Computed values

At the DFT-PBEsol level, a (001) thin film of TiSi2 (about 7 Å thick, with tantalum in place of the outermost silicon) shows a density of electronic states g(E) within roughly 0.2 eV on either side of the Fermi level of 1.128 states/eV per atom.
According to PBE+D3(BJ), the (001) surface of rock-salt InAs (space group Fm-3m) (16.9 Å film) has a density of electronic states g(E) within roughly 0.2 eV on either side of the Fermi level of 0.585 states/eV per atom.